First-principles data

With RPBE, we obtain for Re migration by the vacancy mechanism in hcp Co (P63/mmc) (path: the lowest for long-range travel, on Co's site, paired with a vacancy of Co) a migration energy barrier of 0.83 eV.
Calculations on Sn migration by the interstitial mechanism in NbB2 (P6/mmm) with RPBE on r²SCAN geometries (remark: not checked against measurements) yield a barrier to migration parallel to the (001) plane of 2.02 eV, an upper bound on the migration barrier for three-dimensional diffusion of 4.66 eV, a solution energy at the highest saddle point, relative to bulk Sn of 14.60 eV, an energy of the true interstitial relative to the lowest-energy configuration, in which it occupies a host site of 0.57 eV and a migration barrier for purely interstitial diffusion, without occupying a host lattice site of 4.19 eV.
Calculations on diffusion of interstitial vanadium in orthorhombic Mo2C (Pbcn) (a < c < b) with DFT (r2SCAN) (remark: not checked against measurements) yield an Em along [001] of 1.03 eV, an Em (3D) of 1.53 eV and a solution energy at the highest saddle point, relative to bulk V of 4.99 eV.
With RPBE on r²SCAN geometries, we obtain for diffusion of interstitial Be in hexagonal V2AlC (P6_3/mmc) (remark: not checked against measurements) a barrier to migration parallel to the (001) plane of 0.93 eV, an upper bound on the migration barrier for three-dimensional diffusion of 3.31 eV and a solution energy at the highest saddle point, relative to bulk Be of 2.76 eV.